Q: What does PBEsol give for Fe2ScIn3S8 (space group R-3m, no. 166) (remark: doubtful: it includes the strain energy of another functional's geometry)?
A: The mixing enthalpy with respect to Fd-3m FeIn2S4 and Fd-3m FeSc2S4 is 13.60 meV atom⁻¹.